DFT results

| Compound | Functional | Remark | Maximum N-H bond length within the adsorbate [Å] |
|---|---|---|---|
| Ti(HBr)(NH2) adsorbed on N/Ti-terminated TiN(100) | rev-vdW-DF2 | some starts fell apart, so it may be short-lived | 1.03 |